{"formula": "a Si vacancy near the interface of SiO2 on 4H-SiC(1-100)", "case": "5.6 Å into the 4H-SiC from interface 2, at a site bonded to 4 C", "xc": "HISS", "remark": "one site in one model; the same calculation in HSE06 missed its lab check", "effective correlation energy U for defect charge q = -2 [eV]": 0.36, "effective correlation energy U for defect charge q = -3 [eV]": 0.55}
{"formula": "interstitial O near the interface of amorphous HfO2 on amorphous InGa3Zn2O8", "case": "3.4 Å into the amorphous HfO2 from interface 2, bonded to 2 Hf + 1 O at charge +2, bonded to 3 Hf at charge -2", "xc": "HISS", "remark": "one site in one model; includes a wider rearrangement of the stack; not converged with the cell's size; the same calculation in HSE06 missed its lab check", "effective correlation energy U for defect charge q = +1 [eV]": 1.15}
{"formula": "interstitial O in the SiO₂/Si(001) interface region", "case": "0.4 Å into the Si from interface 1, bonded to 2 Si at charge +2, bonded to 2 Si at charge -2", "xc": "r²SCAN", "remark": "one site in one model; includes a wider rearrangement of the stack; the defect moves or rebonds away from this site; its depth differs with its charge; the same calculation in HSE06 missed its lab check", "effective correlation energy U for defect charge q = +1 [eV]": -2.37}
{"formula": "Ga vacancy point defect near the junction of GaN(0001) and Al₀.₂₅Ga₀.₇₅N lattice-coherent with it in the plane", "case": "3.6 Å into the GaN from interface 1, the Ga face, (0001), of GaN against Al0.25Ga0.75N, at a site bonded to 4 N", "xc": "TASK", "remark": "one site in one model; the defect moves or rebonds away from this site; includes a wider rearrangement of the stack; the same calculation in HSE06 missed its lab check", "effective correlation energy U for defect charge q = +3 [eV]": 1.27}
{"formula": "O vacancy near the interface of orthorhombic Hf₀.₅Zr₀.₅O₂(100) on amorphous Al₂O₃", "case": "4.6 Å into the orthorhombic Hf0.5Zr0.5O2 from interface 2, at a site bonded to 1 Hf + 2 Zr", "xc": "HISS", "remark": "one site in one model; the same calculation in HSE06 missed its lab check", "effective correlation energy U for defect charge q = +1 [eV]": 0.56, "effective correlation energy U for defect charge q = 0 [eV]": 1.25, "effective correlation energy U for defect charge q = -1 [eV]": -0.17}
{"formula": "an O vacancy near the interface of HfSiO4 on Si(001)", "case": "2.7 Å into the amorphous HfSiO4 from interface 1, the upper (001) face of Si against HfSiO4, at a site bonded to 2 Hf + 1 Si", "xc": "TASK", "remark": "one site in one model; includes a wider rearrangement of the stack; not converged with the cell's size; a lower structure may be missing; the same calculation in HSE06 missed its lab check", "effective correlation energy U for defect charge q = +1 [eV]": -0.36}
{"formula": "near-interfacial O vacancy in the am-Al₂O₃/ZnO(112̄0) heterostructure", "case": "1.7 Å into the amorphous Al2O3 from interface 1, at a site bonded to 3 Al", "xc": "r²SCAN", "remark": "one site in one model; a nearby site is lower; a lower state of another sort isn't counted; a lower structure may be missing; the same calculation in HSE06 missed its lab check", "effective correlation energy U for defect charge q = +1 [eV]": -0.79}
{"formula": "Ga_As near the Al₂O₃/In₀.₅Ga₀.₅As(110) interface", "case": "5.1 Å into the In0.5Ga0.5As from interface 1, the upper (110) face of In0.5Ga0.5As against Al2O3, at a site bonded to 2 Ga + 2 In", "xc": "r²SCAN", "remark": "one site in one model; the same calculation in HSE06 missed its lab check", "effective correlation energy U for defect charge q = +1 [eV]": 0.26, "effective correlation energy U for defect charge q = 0 [eV]": 0.27, "effective correlation energy U for defect charge q = -1 [eV]": 0.30}
{"formula": "interstitial-type O defect near the boundary of non-crystalline HfO₂ on non-crystalline In₃GaZn₂O₈", "case": "0.8 Å into the amorphous HfO2 from interface 2, bonded to 3 Hf + 1 Zn at charge 0, bonded to 3 Hf + 1 Zn at charge -2", "xc": "r²SCAN", "remark": "one site in one model; the same calculation in HSE06 missed its lab check", "effective correlation energy U for defect charge q = -1 [eV]": -0.16}